Simulation summary

* the reactant complex of the gas-phase reaction Al(CH3CH(CH3)O)(CH3)2 + Si(NH2)4 → Al(NHSi(NH2)3)(CH3)2 + CH3CH(CH3)OH, singlet; second reactant: a molecular model of an amino group; surface modeled: silicon nitride: PW6B95-D3(BJ)//ωB97X-D3(BJ) (remark: not checked against measurements) enthalpy at 298 K relative to the separated reactants -115.1 kJ/mol